Simulation summary

Task: estimate the r²SCAN with spin-orbit coupling, by independent particles and with the shift to HSE06's gap result for orthorhombic Sr2Ca2SbBr5 in Immm, no. 71 (gap: HSE06, wavelength: 589, thickness: 500).
Answer: spread of the onset of absorption between polarisations with spin-orbit coupling 0.88 eV, limiting solar efficiency of a film 500 nm thick with spin-orbit coupling 20.8 % and electronic permittivity by independent particles with spin-orbit coupling 4.26

Task: estimate the r²SCAN with spin-orbit coupling, by independent particles and with the shift to HSE06's gap result for W3P2Se6F6 in P321 (gap: HSE06, wavelength: 589, thickness: 500).
Answer: spread of the onset of absorption between polarisations with spin-orbit coupling 1.20 eV, limiting solar efficiency of a film 500 nm thick with spin-orbit coupling 25.5 % and electronic permittivity by independent particles with spin-orbit coupling 6.83

Q: What does r²SCAN with spin-orbit coupling, by independent particles and with the shift to HSE06's gap give for orthorhombic CsYCdSe3 in Cmcm, no. 63 (gap: HSE06, wavelength: 589, thickness: 500)?
A: The spread of the onset of absorption between polarisations with spin-orbit coupling is 0.08 eV, the absorption coefficient at 589 nm with spin-orbit coupling is 0.00 per μm, the limiting solar efficiency of a film 500 nm thick with spin-orbit coupling is 3.7 %, the electronic permittivity by independent particles with spin-orbit coupling is 5.20 and the Abbe number with spin-orbit coupling is 11.1.

Q: What does r²SCAN with spin-orbit coupling, by independent particles and with the shift to HSE06's gap give for tetragonal SrHgTi2O6 in P42/nmc, no. 137 (gap: HSE06, wavelength: 589, thickness: 500)?
A: The spread of the onset of absorption between polarisations with spin-orbit coupling is 0.44 eV, the absorption coefficient at 589 nm with spin-orbit coupling is 0.00 per μm, the limiting solar efficiency of a film 500 nm thick with spin-orbit coupling is 3.2 %, the electronic permittivity by independent particles with spin-orbit coupling is 5.87 and the Abbe number with spin-orbit coupling is 13.2.

Q: What does r²SCAN with spin-orbit coupling, by independent particles and with the shift to HSE06's gap give for monoclinic KAuS2 in C2/m, no. 12 (gap: HSE06, wavelength: 589, thickness: 500)?
A: The spread of the onset of absorption between polarisations with spin-orbit coupling is 2.44 eV, the absorption coefficient at 589 nm with spin-orbit coupling is 0.00 per μm, the limiting solar efficiency of a film 500 nm thick with spin-orbit coupling is 7.5 % and the electronic permittivity by independent particles with spin-orbit coupling is 5.64.